formula; space group; system; theory; G₀W₀(HSE06) fundamental gap [eV]; spin-conserving Eg^dir (G0W0/HSE06) [eV]; splitting between majority- and minority-spin conduction band edges in HSE06-based G0W0 [eV]; VBM spin splitting (G0W0, HSE06 starting point) [eV]
iron vanadium fluoride (FeVF6); #148; start: HSE06; G0W0@HSE06; 4.30; 4.47; 2.09; 2.99